gas-phase silylation reaction AlH(CH₃)₂ + SiH₄ → AlH(SiH₃)(CH₃) + CH₄ by ωB97X-D3(BJ) -> length of the newly formed Al–Si bond in the first product 2.44 Å, Mayer bond order (MBO) of the newly formed Al–Si bond in the first product 0.92, Hirshfeld charge of Al in the first product 0.47 e, length of the newly formed H–C bond in the second product 1.10 Å, Mayer's bond order for the new hydrogen-carbon bond in the second-listed product 1.00